DFT results

magnesium oxide (space group Fm-3m), substitutional N on the O site paired with substitutional Ti on the Mg site, charge 0, C4v symmetry, local vibrational mode: the only one, mainly a stretch of Ti-N; PBEsol at r2SCAN's lattice (remark: its lab check passed, but had no case like this); harmonic frequency 762 cm⁻¹
clean (111) surface of iridium, band of the rock of CH3 bonded to C (mixed with the twist of CH2 bonded to C and Ir; the higher in wavenumber of 2 such; one mode per cell) at the reacting site before the step Et* + H* → C2H6 (earlier: C2H6 dissociates at a bond to H), supercell cross-section 1.0 nm²; rev-vdW-DF2 (remark: such values missed their lab check in r2SCAN+rVV10); harmonic vibrational frequency 1190 cm⁻¹